When NbCl2Br2 [Cm, no. 8] is calculated with PBE+D3(BJ), the minimum first-shell distance around Br is 2.466 angstrom and the maximum distance from Br to its first-shell neighbors is 2.682 angstrom.